{"compound": "rock-salt silver monobromide", "space_group": "Fm-3m", "method": "PET-OMAD-S (machine-learned potential)", "modulus of rigidity (Hill average) [GPa]": 9.37, "Young's modulus E in the Hill approximation [GPa]": 26.48, "elastic constant C11 [GPa]": 74.34, "elastic constant C12 [GPa]": 38.93, "elastic constant C44 [GPa]": 5.94, "largest normal-mode wavenumber at the simulation cell's Brillouin-zone center [cm⁻¹]": 134.5, "lab value": "shear modulus = 8.89 GPa (rock salt, 298 K, Hill average of single-crystal constants, ultrasonic pulse), Young's modulus = 24.7 GPa, C11 = 56.2 GPa (rock salt, single crystal), C12 = 32.8 GPa (cubic, single crystal, 298 K), C44 = 7.24 GPa (NaCl type, single crystal, 300 K, adiabatic)"}
{"compound": "Nowotny–Juza lithium zinc arsenide", "method": "PBEsol", "modulus of rigidity (Hill average) [GPa]": 43.90, "Young's modulus E in the Hill approximation [GPa]": 106.0, "elastic constant C11 [GPa]": 109.8, "elastic constant C12 [GPa]": 35.68, "elastic constant C44 [GPa]": 49.16, "Poisson's ratio from the Hill-averaged bulk and shear moduli": 0.207}
{"compound": "LiScS2", "space_group": "R-3m", "system": "+1.5% strain applied along the [1-100] axis", "method": "PBEsol", "modulus of rigidity (Hill average) [GPa]": 39.12, "Young's modulus E in the Hill approximation [GPa]": 95.67, "E_strain [meV/atom]": 1.448, "stress along the uniaxial loading direction (positive for tension) [GPa]": 1.847, "Poisson's ratio from the Hill-averaged bulk and shear moduli": 0.223}
{"compound": "beta-trimagnesium diarsenide", "space_group": "P-3m1", "method": "LDA", "modulus of rigidity (Hill average) [GPa]": 26.29, "Young's modulus E in the Hill approximation [GPa]": 68.68, "elastic constant C11 [GPa]": 106.4, "elastic constant C12 [GPa]": 51.43, "elastic constant C13 [GPa]": 30.53}
{"compound": "zinc-blende beryllium selenide", "space_group": "F-43m", "method": "PBEsol", "modulus of rigidity (Hill average) [GPa]": 53.60, "Young's modulus E in the Hill approximation [GPa]": 131.3, "elastic constant C11 [GPa]": 130.7, "elastic constant C12 [GPa]": 53.74, "elastic constant C44 [GPa]": 66.93, "Poisson's ratio from the Hill-averaged bulk and shear moduli": 0.224}
{"compound": "B3N2As", "space_group": "I-4m2", "method": "PBEsol", "modulus of rigidity (Hill average) [GPa]": 223.3, "Young's modulus E in the Hill approximation [GPa]": 518.6, "elastic constant C11 [GPa]": 566.4, "elastic constant C12 [GPa]": 57.08, "elastic constant C13 [GPa]": 132.7}
{"compound": "Cs2AgSbCl6 double perovskite", "space_group": "Fm-3m", "method": "PBEsol", "modulus of rigidity (Hill average) [GPa]": 10.69, "Young's modulus E in the Hill approximation [GPa]": 28.76, "elastic constant C11 [GPa]": 49.84, "elastic constant C12 [GPa]": 21.50, "elastic constant C44 [GPa]": 8.84}
{"compound": "arsenopyrite-type OsAsS", "method": "PET-OMAD-S (machine-learned potential)", "modulus of rigidity (Hill average) [GPa]": 110.9, "Young's modulus E in the Hill approximation [GPa]": 272.9, "Poisson's ratio from the Hill-averaged bulk and shear moduli": 0.230, "longitudinal wave speed cL in a polycrystal [km s⁻¹]": 5.580, "polycrystalline transverse sound velocity [km s⁻¹]": 3.304, "Debye temperature from elastic constants [K]": 430.7}